Calculated properties

With PBEsol, we obtain for a foreign In atom on the (111) crystal face of copper (Fm-3m) (substitutional In on an edge Cu site of the {100}-microfaceted (A) step of unreconstructed (557), terrace width 12.4 Å, In spacing 7.6 Å along the step) (remark: converged only to about 0.04 eV) a work function change relative to the clean surface of -0.02 eV.